First-principles data

atomic hydrogen overlayer on the molybdenum (321) surface (in-plane cell area 1.11 nm²) was studied in RPBE//rev-vdW-DF2, where its average formation energy per adsorbate with respect to H₂ gas, 0.9 adsorbates/nm² equals -0.69 eV, its average formation energy per adsorbate with respect to H₂ gas, 2.7 adsorbates/nm² equals -0.64 eV, its average formation energy per adsorbate with respect to H₂ gas, 5.4 adsorbates/nm² equals -0.64 eV, its average formation energy per adsorbate with respect to H₂ gas, 8.1 adsorbates/nm² equals -0.63 eV, its average formation energy per adsorbate with respect to H₂ gas, 10.8 adsorbates/nm² equals -0.61 eV and its average formation energy per adsorbate with respect to H₂ gas, 13.5 adsorbates/nm² equals -0.54 eV.
Within rev-vdW-DF2, an adlayer of Cp on Si-terminated tetragonal WSi2(112) (in-plane cell area 1.66 nm²) (remark: not checked against measurements) is found to have an E_form per adsorbate (mean, 0.6 nm⁻², reference states CH₄(g), H₂(g)) of 4.78 eV, an E_form per adsorbate (mean, 1.2 nm⁻², reference states CH₄(g), H₂(g)) of 4.79 eV, an E_form per adsorbate (mean, 1.8 nm⁻², reference states CH₄(g), H₂(g)) of 4.92 eV, an E_form per adsorbate (mean, 2.4 nm⁻², reference states CH₄(g), H₂(g)) of 4.96 eV, an E_form per adsorbate (mean, 3.0 nm⁻², reference states CH₄(g), H₂(g)) of 5.07 eV and an E_form per adsorbate (mean, 3.6 nm⁻², reference states CH₄(g), H₂(g)) of 5.10 eV.
an adlayer of CH3C on Si-terminated hexagonal MoSi2(10-11) (1.07 nm² cell) was studied in RPBE//rev-vdW-DF2 (remark: not checked against measurements), where its E_form per adsorbate (mean, 0.9 nm⁻², reference states CH₄(g), H₂(g)) equals 2.35 eV, its E_form per adsorbate (mean, 2.8 nm⁻², reference states CH₄(g), H₂(g)) equals 2.34 eV, its E_form per adsorbate (mean, 3.7 nm⁻², reference states CH₄(g), H₂(g)) equals 2.43 eV, its E_form per adsorbate (mean, 5.6 nm⁻², reference states CH₄(g), H₂(g)) equals 2.53 eV and its E_form per adsorbate (mean, 6.6 nm⁻², reference states CH₄(g), H₂(g)) equals 2.61 eV.
an adlayer of Me-amd on Al/Sc-terminated Al3Sc(111) (1.16 nm² cell, Me-amd: N,N'-dimethylacetamidinate) was studied in r2SCAN+rVV10//rev-vdW-DF2 (remark: not checked against measurements), where its Ē_f per adsorbate (θ = 0.9 nm⁻², zero of energy: CH₄(g), NH₃(g), H₂(g)) equals 3.27 eV, its Ē_f per adsorbate (θ = 1.7 nm⁻², zero of energy: CH₄(g), NH₃(g), H₂(g)) equals 3.23 eV, its Ē_f per adsorbate (θ = 2.6 nm⁻², zero of energy: CH₄(g), NH₃(g), H₂(g)) equals 3.29 eV and its Ē_f per adsorbate (θ = 3.4 nm⁻², zero of energy: CH₄(g), NH₃(g), H₂(g)) equals 3.68 eV.
an adlayer of Me-amd on Sc/Si-terminated ScSi(010) (axes c < a < b) (1.6 nm² cell, Me-amd: N,N'-dimethylacetamidinate) was studied in rev-vdW-DF2 (remark: not checked against measurements; a forced packing, past saturation; the program warned about an electronic state; may be far too high, as forms that rebuild the surface were set aside), where its Ē_f per adsorbate (θ = 5.0 nm⁻², zero of energy: CH₄(g), NH₃(g), H₂(g)) equals 3.60 eV.
an adlayer of NH2 on Al-terminated Al3Ti(110) (1.4 nm² cell) was studied in r2SCAN+rVV10//rev-vdW-DF2 (remark: not checked against measurements; the surface itself rearranges; at best metastable in rev-vdW-DF2; may be far too high, as forms that rebuild the surface were set aside), where its E_form per adsorbate (mean, 14.3 nm⁻², reference states NH₃(g), H₂(g)) equals -0.51 eV.
P adlayer on MnP-structured RhSi(011), Si-terminated, indexed in the b < a < c axis setting (in-plane cell area 1.58 nm²) was studied in r2SCAN+rVV10//rev-vdW-DF2 (remark: not checked against measurements), where its E_form per adsorbate (mean, 0.6 nm⁻², reference states PH₃(g), H₂(g)) equals -0.96 eV, its E_form per adsorbate (mean, 2.5 nm⁻², reference states PH₃(g), H₂(g)) equals -0.98 eV, its E_form per adsorbate (mean, 7.6 nm⁻², reference states PH₃(g), H₂(g)) equals -0.66 eV, its E_form per adsorbate (mean, 10.1 nm⁻², reference states PH₃(g), H₂(g)) equals -0.68 eV, its E_form per adsorbate (mean, 12.6 nm⁻², reference states PH₃(g), H₂(g)) equals -0.61 eV and its E_form per adsorbate (mean, 13.9 nm⁻², reference states PH₃(g), H₂(g)) equals -0.57 eV.
an adlayer of atomic B on Ir(211) (1.09 nm² cell) was studied in rev-vdW-DF2 (remark: the surface itself rearranges; lies above a mixture of thinner and denser layers in rev-vdW-DF2), where its E_form per adsorbate (mean, 14.6 nm⁻², reference states BH₃(g), H₂(g)) equals -1.39 eV, its E_form per adsorbate (mean, 16.4 nm⁻², reference states BH₃(g), H₂(g)) equals -1.37 eV and its E_form per adsorbate (mean, 21.9 nm⁻², reference states BH₃(g), H₂(g)) equals -1.26 eV.
CoAl(110) (Al/Co termination) with an N,N'-dimethylacetamidinate adlayer (1.6 nm² cell, Me-amd: N,N'-dimethylacetamidinate) was studied in optB88-vdW//rev-vdW-DF2 (remark: not checked against measurements), where its Ē_f per adsorbate (θ = 0.6 nm⁻², zero of energy: CH₄(g), NH₃(g), H₂(g)) equals 2.71 eV, its Ē_f per adsorbate (θ = 1.9 nm⁻², zero of energy: CH₄(g), NH₃(g), H₂(g)) equals 2.71 eV, its Ē_f per adsorbate (θ = 2.5 nm⁻², zero of energy: CH₄(g), NH₃(g), H₂(g)) equals 2.76 eV, its Ē_f per adsorbate (θ = 3.1 nm⁻², zero of energy: CH₄(g), NH₃(g), H₂(g)) equals 2.89 eV and its Ē_f per adsorbate (θ = 3.8 nm⁻², zero of energy: CH₄(g), NH₃(g), H₂(g)) equals 3.15 eV.
Within r2SCAN+rVV10//rev-vdW-DF2, atomic Ni adlayer on Al/Ni-terminated NiAl(110) (in-plane cell area 0.94 nm²) (remark: not checked against measurements; may include the slab's own magnetism) is found to have an average formation energy per adsorbate at a coverage of 17.0 nm⁻², relative to bulk Ni of 0.28 eV and an average formation energy per adsorbate at a coverage of 19.2 nm⁻², relative to bulk Ni of 0.31 eV.
an adlayer of CN on Si-terminated Mo5Si3(110) (1.01 nm² cell) was studied in rev-vdW-DF2 (remark: not checked against measurements; the surface itself rearranges), where its Ē_f per adsorbate (θ = 9.9 nm⁻², zero of energy: CH₄(g), NH₃(g), H₂(g)) equals 2.79 eV and its Ē_f per adsorbate (θ = 10.9 nm⁻², zero of energy: CH₄(g), NH₃(g), H₂(g)) equals 2.90 eV.
Within optB88-vdW//rev-vdW-DF2, atomic F overlayer on the Si-Ti co-terminated (0001) face of Ti₅Si₃ (in-plane cell area 1.44 nm²) (remark: not checked against measurements; its magnetic state may differ from rev-vdW-DF2's) is found to have an average formation energy per adsorbate with respect to F₂ gas, 4.2 adsorbates/nm² of -4.83 eV, an average formation energy per adsorbate with respect to F₂ gas, 6.3 adsorbates/nm² of -4.59 eV and an average formation energy per adsorbate with respect to F₂ gas, 8.3 adsorbates/nm² of -4.39 eV.
atomic F adlayer on Al-terminated RuAl(100) (in-plane cell area 1.07 nm²) was studied in r2SCAN+rVV10//rev-vdW-DF2 (remark: not checked against measurements; the surface itself rearranges; may include the slab's own magnetism; may be far too high, as forms that rebuild the surface were set aside), where its average formation energy per adsorbate with respect to F₂ gas, 22.3 adsorbates/nm² equals -3.97 eV.
Within rev-vdW-DF2, an adlayer of NbCp on Si-terminated NbSi2(10-12) (in-plane cell area 1.53 nm²) (remark: not checked against measurements; the surface itself rearranges) is found to have a mean formation energy per adsorbate at 2.0 per nm², against Nb(s), CH₄(g) and H₂(g) of 3.46 eV, a mean formation energy per adsorbate at 2.6 per nm², against Nb(s), CH₄(g) and H₂(g) of 3.57 eV and a mean formation energy per adsorbate at 4.6 per nm², against Nb(s), CH₄(g) and H₂(g) of 4.66 eV.
an adsorbate layer of SiF on NiSi₂(111) with Si termination (in-plane cell area 1.15 nm²) was studied in rev-vdW-DF2 (remark: not checked against measurements; lies above a mixture of thinner and denser layers in rev-vdW-DF2), where its Ē_f per adsorbate (θ = 2.6 nm⁻², zero of energy: HF(g), SiH₄(g), H₂(g)) equals -1.36 eV.
Within rev-vdW-DF2, the (10-15) face of ruthenium bearing a layer of surface-bound Me-amd (1.35 nm² cell, Me-amd: N,N'-dimethylacetamidinate) (remark: not checked against measurements; a forced packing, past saturation) is found to have a Ē_f per adsorbate (θ = 4.4 nm⁻², zero of energy: CH₄(g), NH₃(g), H₂(g)) of 3.31 eV and a Ē_f per adsorbate (θ = 5.2 nm⁻², zero of energy: CH₄(g), NH₃(g), H₂(g)) of 4.19 eV.
Within optB88-vdW//rev-vdW-DF2, SiF on Rh(211) (in-plane cell area 1.07 nm²) (remark: the surface itself rearranges) is found to have a Ē_f per adsorbate (θ = 12.2 nm⁻², zero of energy: HF(g), SiH₄(g), H₂(g)) of -2.79 eV.
atomic aluminum overlayer on the copper (111) surface (in-plane cell area 0.9 nm²) was studied in r2SCAN+rVV10//rev-vdW-DF2 (remark: not checked against measurements), where its average formation energy per adsorbate at a coverage of 1.1 nm⁻², relative to bulk Al equals 0.33 eV, its average formation energy per adsorbate at a coverage of 13.3 nm⁻², relative to bulk Al equals -0.40 eV, its average formation energy per adsorbate at a coverage of 15.5 nm⁻², relative to bulk Al equals -0.34 eV and its average formation energy per adsorbate at a coverage of 17.7 nm⁻², relative to bulk Al equals -0.28 eV.
an adlayer of NiCp on Ni/Si-terminated NiSi(010) (axes b < a < c) (1.16 nm² cell) was studied in r2SCAN+rVV10//rev-vdW-DF2 (remark: not checked against measurements; the surface itself rearranges), where its mean formation energy per adsorbate at 3.5 per nm², against Ni(s), CH₄(g) and H₂(g) equals 5.09 eV.
Within r2SCAN+rVV10//rev-vdW-DF2, CsCl-type RuSi(110) slab with Ru/Si termination and a NH₂ adsorbate layer (in-plane cell area 0.97 nm²) (remark: not checked against measurements; the surface itself rearranges) is found to have an E_form per adsorbate (mean, 16.5 nm⁻², reference states NH₃(g), H₂(g)) of 0.47 eV.
Within RPBE//rev-vdW-DF2, NH₂ on CoSi₂(110) with mixed Co/Si termination (in-plane cell area 1.21 nm²) (remark: not checked against measurements) is found to have an E_form per adsorbate (mean, 13.2 nm⁻², reference states NH₃(g), H₂(g)) of 0.31 eV.
Within rev-vdW-DF2, atomic Cl overlayer on the Al-Rh co-terminated (110) face of RhAl (in-plane cell area 1.01 nm²) (remark: not checked against measurements; the surface itself rearranges) is found to have an average formation energy per adsorbate with respect to Cl₂ gas, 9.9 adsorbates/nm² of -1.71 eV.
the N adatom layer on the Si/Ti-terminated TiSi₂(131) slab (Strukturbericht C54, bulk lattice parameters a < b < c) (in-plane cell area 1.11 nm²) was studied in RPBE//rev-vdW-DF2 (remark: not checked against measurements; the surface itself rearranges; lies above a mixture of thinner and denser layers in rev-vdW-DF2; may be far too high, as forms that rebuild the surface were set aside), where its average formation energy per adsorbate with respect to N₂ gas, 15.4 adsorbates/nm² equals -0.63 eV.
an adsorbate layer of NH on Al₃Ta(110) with Al termination (in-plane cell area 1.4 nm²) was studied in r2SCAN+rVV10//rev-vdW-DF2 (remark: not checked against measurements; the surface itself rearranges; lies above a mixture of thinner and denser layers in rev-vdW-DF2), where its E_form per adsorbate (mean, 8.6 nm⁻², reference states NH₃(g), H₂(g)) equals -0.70 eV.